Computed values

[hybrid DFT (HSE06)] cubic ordered InAs0.875P0.125 (F-43m), (110) surface plane, In4As3P-terminated, with In4As4 beneath, from the bulk band edges: CBM depth below vacuum = 4.72 eV
[hybrid DFT (HSE06)] luzonite-type InGa3P4 (P-43m), (210) surface, ending in P over InGa, from the bulk band edges: CBM depth below vacuum = 3.13 eV
[hybrid DFT (HSE06)] orthorhombic CuLa4LiO8 (Cmmm), (110) surface plane, terminated by a half-occupied layer of Li, with La beneath, from the bulk band edges: CBM depth below vacuum = 1.70 eV
[DFT (r2SCAN)] hexagonal Na3La9O27B8 (P-62m), (10-12) surface plane, terminated by O (out of O2B), with a half-occupied layer of O, LaO, OB (out of O2B) and NaLaO4B2 beneath, from the bulk band edges: CBM depth below vacuum = 1.02 eV
[hybrid DFT (HSE06)] trigonal BiMg3Sb (P3m1), (10-11) surface plane, Mg-terminated, with Bi beneath, from the bulk band edges: CBM depth below vacuum = 3.30 eV
[DFT (r2SCAN)] MgZn3S4 (Pm), (001) surface, ending in ZnS over ZnS and MgS, from the bulk band edges: CBM depth below vacuum = 3.51 eV
[hybrid DFT (HSE06)] tetragonal CuCaO2 (P4/mmm), (100) surface plane, CuO-terminated, with CaO beneath, from the bulk band edges: CBM depth below vacuum = 3.57 eV
[r²SCAN+rVV10] cubic LaSr3P3 (P2_13), (110) surface plane, P-terminated, with SrLaP2 beneath, from the bulk band edges: CBM depth below vacuum = 2.42 eV
[DFT (r2SCAN)] Ba7Sn(BO3)6 (R-3), (10-11) surface, ending in BO over BaO2, from the bulk band edges: CBM depth below vacuum = 1.46 eV
[r²SCAN+rVV10] hexagonal ordered W0.25Mo0.75S2 (P-6m2), (0001) surface plane, S-terminated, with W beneath, from the bulk band edges: CBM depth below vacuum = 4.39 eV
[hybrid DFT (HSE06)] orthorhombic C9H11ClCuN6 (Pmn2_1), (100) surface plane, H-terminated, with H, CN, 2 C, 2 H, N and CuC3N2H3Cl beneath, from the bulk band edges: CBM depth below vacuum = -0.51 eV
[r²SCAN+rVV10] rhombohedral ordered Mg0.5Hg0.5Se (R3m), (11-20) surface plane, MgHgSe2-terminated, with MgHgSe2 beneath, from the bulk band edges: CBM depth below vacuum = 5.09 eV
[hybrid DFT (HSE06)] tetragonal ordered Cd0.5Zn0.5Se (I-42d), (110) surface plane, Se-terminated, with CdZn beneath, from the bulk band edges: CBM depth below vacuum = 4.37 eV
[DFT (r2SCAN)] monoclinic YSbF8 (P2_1/m), (100) surface plane, F-terminated, with a half-occupied layer of F and Sb beneath, from the bulk band edges: CBM depth below vacuum = 5.34 eV
[DFT (r2SCAN)] Ba2Sn (Pnma), (101) surface, ending in BaSn over Ba, from the bulk band edges: CBM depth below vacuum = 2.31 eV
[DFT (r2SCAN)] orthorhombic GaScBa2O5 (Imma), (121) surface plane, O-terminated, with 2 Ba beneath, from the bulk band edges: CBM depth below vacuum = 0.76 eV